First-principles data

We ran HSE06@PBE on a freestanding sheet of Al$_2$SeS (remark: doubtful) and found that its ionization energy is 6.5 eV.
We ran rev-vdW-DF2 on Bi$_2$S$_2$Te (#109) and found that its energy of formation is -0.1 eV/atom.